## Al7BN8 [Cm], interstitial K, an ordered alloy
HSE06 hybrid DFT results
closest potassium–nitrogen distance, charge state +1: 2.28 Å

## monoclinic ordered Sc₀.₁₂₅Al₀.₈₇₅N [Cm], potassium incorporated on the scandium sublattice, ordered alloy
r2SCAN meta-GGA results
closest potassium–nitrogen distance, charge state -1: 2.25 Å
off-center displacement of K (charge state -1): 0.26 Å